{"formula": "SnGeSi4", "sg": "P3m1, No. 156", "case": "Ga on the Sn site (next to 1 Ge and 3 Si), 1 in every 6 substituted", "xc": "r2SCAN", "remark": "doubtful", "substitution energy [eV]": -0.4}
{"formula": "ScZrS", "sg": "P4/nmm, No. 129", "case": "Mo on the Sc site, 1 in every 8 substituted", "xc": "PET-OMat-S (machine-learned potential)", "substitution energy [eV]": 3.0}